Computed values

Task: estimate the HSE06@PBE result for rhombohedral zinc gallium aluminum oxide Zn2Ga3AlO8 (R-3m) ((0001) biaxial strain, ε = +0.75%).
Answer: computed lowest direct bandgap 4.596 eV